Computed values

crystal  system  theory  remark  result
gallium zinc oxide (amorphous, 1 Ga per 2 Zn)  Zn atom (bonded to 4 O; 3.94 Å from the defect) at interstitial H (charge -1; as H on metal; nearest metals Zn at 1.7 Å, Zn at 1.8 Å, Zn at 1.9 Å, Zn at 2.6 Å and Zn at 3.3 Å)  HSE06 on r2SCAN geometries  such values missed their lab check; a learned potential made the glass; usually not the lowest form at this charge  ⁶⁷Zn quadrupolar coupling constant C_Q 26.8 MHz
amorphous In-Ga-Zn-O (In:Ga:Zn = 2:3:1)  Zn atom (bonded to 4 O at 1.96 to 2.12 Å), defect-free, quenched sample 7  LAK on r2SCAN geometries  such values missed their lab check; a learned potential made the glass; the sign means little, as η is near 1  ⁶⁷Zn quadrupolar coupling constant C_Q 25.7 MHz
gallium zinc oxide (amorphous, 1 Ga per 5 Zn)  Zn atom (bonded to 5 O; 3.14 Å from the defect) at an O vacancy holding one H (charge +1; as H on metal; the missing O was bonded to 4 Zn; nearest metals Zn at 1.9 Å, Zn at 2.0 Å, Zn at 2.0 Å, Zn at 2.4 Å and Zn at 3.1 Å)  LAK on r2SCAN geometries  such values missed their lab check; a learned potential made the glass  ⁶⁷Zn quadrupolar coupling constant C_Q -17.8 MHz
indium zinc oxide (amorphous, 1 In per 5 Zn)  Zn atom (bonded to 4 O at 1.94 to 2.07 Å), defect-free, quenched sample 5  LAK on r2SCAN geometries  such values missed their lab check; a learned potential made the glass  ⁶⁷Zn quadrupolar coupling constant C_Q 15.0 MHz
amorphous In-Ga-Zn-O (In:Ga:Zn = 2:1:3)  Zn atom (bonded to 4 O; 3.43 Å from the defect) at interstitial H (charge -1; as a hydroxyl; nearest metals Zn at 2.3 Å, In at 2.5 Å, Zn at 2.6 Å, In at 2.8 Å and In at 2.8 Å)  r2SCAN  such values missed their lab check; a learned potential made the glass; it may ionize in a larger cell; metals trap two of the electrons, and in HSE06 such forms are almost never as stable as charge +1  ⁶⁷Zn quadrupolar coupling constant C_Q 12.5 MHz; η_Q 0.38
amorphous In-Ga-Zn oxide (In:Ga:Zn = 1:1:2)  Zn atom (bonded to 4 O; 3.21 Å from the defect) at an O vacancy holding one H (charge -1; as H on metal; the missing O was bonded to 1 In, 1 Ga and 1 Zn; nearest metals Ga at 1.7 Å, In at 2.2 Å, Zn at 2.4 Å, Zn at 3.1 Å and Zn at 3.2 Å)  LAK on r2SCAN geometries  such values missed their lab check; a learned potential made the glass; it may ionize in a larger cell; metals trap two of the electrons, and in HSE06 such forms are almost never as stable as charge +1  ⁶⁷Zn quadrupolar coupling constant C_Q -19.6 MHz
indium zinc oxide (amorphous, 1 In per 2 Zn)  Zn atom (bonded to 4 O; to 5 O without the defect; 3.29 Å from the defect) at an O vacancy holding two H (charge 0; as two H on metals; the missing O was bonded to 1 In and 3 Zn; nearest metals Zn at 1.9 Å, Zn at 2.0 Å, In at 2.1 Å, Zn at 2.7 Å and Zn at 2.9 Å)  r2SCAN  such values missed their lab check; a learned potential made the glass  ⁶⁷Zn quadrupolar coupling constant C_Q 19.8 MHz; η_Q 0.41
amorphous In-Ga-Zn-O (In:Ga:Zn = 5:1:3)  Zn atom (bonded to 4 O at 1.90 to 1.99 Å), defect-free, quenched sample 6  r2SCAN with semicore states  such values missed their lab check; a learned potential made the glass  ⁶⁷Zn quadrupolar coupling constant C_Q -15.5 MHz
amorphous In-Ga-Zn-O (In:Ga:Zn = 3:1:2)  Zn atom (bonded to 6 O; 3.58 Å from the defect) at an O vacancy (charge 0; the missing O was bonded to 1 In and 2 Zn; nearest metals Zn at 1.7 Å, Zn at 1.8 Å, In at 1.8 Å, In at 3.2 Å and Ga at 3.5 Å)  HSE06 on r2SCAN geometries  such values missed their lab check; a learned potential made the glass  ⁶⁷Zn quadrupolar coupling constant C_Q 12.2 MHz
amorphous In-Ga-Zn-O (In:Ga:Zn = 4:1:1)  Zn atom (bonded to 4 O at 1.88 to 2.00 Å), defect-free, quenched sample 5  LAK on r2SCAN geometries  such values missed their lab check; a learned potential made the glass  ⁶⁷Zn quadrupolar coupling constant C_Q -20.0 MHz
amorphous In-Ga-Zn-O (In:Ga:Zn = 1:3:6)  Zn atom (bonded to 4 O; 3.68 Å from the defect) at an O vacancy holding one H (charge -1; as H on metal; the missing O was bonded to 1 Ga and 3 Zn; nearest metals Zn at 1.5 Å, Ga at 1.7 Å, Zn at 2.0 Å, Zn at 2.3 Å and Ga at 3.5 Å)  LAK on r2SCAN geometries  such values missed their lab check; a learned potential made the glass; metals trap two of the electrons, and in HSE06 such forms are almost never as stable as charge +1  ⁶⁷Zn quadrupolar coupling constant C_Q 28.5 MHz
amorphous Ga-Zn oxide (Ga:Zn = 1:1)  Zn atom (bonded to 4 O at 1.92 to 2.22 Å) (the lower in coupling of 2 such), defect-free, quenched sample 5  LAK on r2SCAN geometries  such values missed their lab check; a learned potential made the glass  ⁶⁷Zn quadrupolar coupling constant C_Q 28.1 MHz